Interstitial Ir in monoclinic HfO2 [P21/c] (net spin 1 μB at charge +2 and 0 μB at charge +1) was studied in DD-r2SCAN (remark: the host also self-traps holes; such values missed their lab check), where its emission bandwidth at 0 K for hole capture by a center of charge +1 equals 0.48 eV.
F on C's site in 4H-SiC [P63mc] (on the quasi-cubic site of C, net spin 1 μB at charge +2 and 0 μB at charge +1) was studied in DD-r2SCAN (remark: one charge is never the lowest (negative U); such values missed their lab check), where its PL FWHM (0 K, electron capture, initial charge +2) equals 0.32 eV.
The Cr_Si defect in α-quartz silicon(IV) oxide [P3221, no. 154] (total magnetic moment 3 μB for q = -1 and 4 μB for q = -2, metastable configuration at q = -2) was studied in HISS (remark: such values missed their lab check), where its emission bandwidth at 0 K for hole capture by a center of charge -2 equals 0.66 eV.
Within HISS, the In_Ga–Vac_N pair in gallium mononitride (GaN) (spin state with total moment 1 μB for defect charge +2 and 0 μB for defect charge +1) (remark: such values missed their lab check) is found to have a PL FWHM (0 K, electron capture, initial charge +2) of 0.41 eV.
The N_i defect in beta-trisilicon tetranitride (total magnetic moment 1 μB for q = -2 and 0 μB for q = -3, metastable configuration at q = -3) was studied in HSE (remark: one charge is never the lowest (negative U); such values missed their lab check), where its emission bandwidth at 0 K for hole capture by a center of charge -3 equals 0.68 eV.
The Os_i defect in elemental silicon (Si) (spin state with total moment 1 μB for defect charge +1 and 2 μB for defect charge 0) was studied in DD-r2SCAN (remark: such values missed their lab check), where its PL FWHM (0 K, electron capture, initial charge +1) equals 0.05 eV and its emission bandwidth at 0 K for hole capture by a center of charge 0 equals 0.05 eV.